Computed values

At the SevenNet-0 (machine-learned potential) level, hP12-WB2 in P63/mmc, no. 194 shows a ΔEf of -0.43 eV/atom.